With r2SCAN, we obtain for ZrTa3Zn2 in Fmm2 an electron-phonon coupling constant λ of 0.963 and an electrons' mean free path at 300 K of 1.980 nm.
Calculations on Mg5TiAl2 in C222 with optB86b-vdW yield a calculated band gap of 0.00 eV.
Calculations on ordered KNaSe0.5Te0.5 in P4mm with LAK yield a calculated band gap of 2.59 eV.
Calculations on In4BPAs4 in Imm2 with r2SCAN yield a density of states within about 0.2 eV of the Fermi level of 0.048 states/eV per atom.
With HSE06, we obtain for DyRuSi3 in I4mm a spin polarisation near the Fermi level of -4.19 % and a largest spin moment on one atom of 5.034 μB.
Calculations on AlVO4 in F-43m ((001) biaxial strain, ε = +1%) with HSE06 (remark: without LO-TO splitting) yield a highest zone-center phonon of 1072 cm⁻¹.
With PBEsol, we obtain for Sr3Zn3BiAs2H3 in R3 a calculated smallest direct gap of 0.914 eV.
Calculations on NbNi in P21/m with PBEsol+DMFT yield a largest lasting moment of a d shell in the paramagnet of 0.157 μB, a largest instantaneous moment of a d shell of 1.752 μB and a mass enhancement of the quasiparticles of 1.268.
With r2SCAN, we obtain for Ca3BSbO3 in P63/mmc (remark: without LO-TO splitting) a highest zone-center phonon of 1275 cm⁻¹.
With LAK, we obtain for Ta2PtPd in Cmmm (+1.5% biaxial strain in the (001) plane) a density of states within about 0.2 eV of the Fermi level of 0.607 states/eV per atom, a mean Fermi velocity of 5.510 10⁵ m/s and a mean in-plane stress, positive in tension of 6.603 GPa.
With PBEsol+D3(BJ), we obtain for Cs4HgP2 in R-3m (remark: without LO-TO splitting) a highest zone-center phonon of 356 cm⁻¹.
With PBEsol, we obtain for InSn3 in I4/mmm a lattice constant a of 4.777 Å, a lattice constant c of 9.199 Å, a density of 7.452 g/cm³ and a mean distance to the nearest neighbour of 3.316 Å.